Computed values

- Be2AsN3 [Cmc21], at 10 GPa: PBEsol (remark: without LO-TO splitting) highest Γ-point phonon frequency 868 cm^-1
- Zn$_{2}$HgSe$_{3}$ [I2$_{1}$2$_{1}$2$_{1}$]: r2SCAN+SOC E$_{form}$ -0.50 eV/atom